Computed values

Calculations on the (110) BaHg2 surface [Imma, no. 74] (8.6 Å thick film) with BEEF-vdW (remark: doubtful: it includes the strain energy of another functional's geometry) yield a surface formation energy of 0.4 J m-2.
Calculations on the (100) ZrNiCuSi2 surface [I-4m2, no. 119] (5.6 Å thick film) with PBEsol yield a surface formation energy of 2.4 J m-2.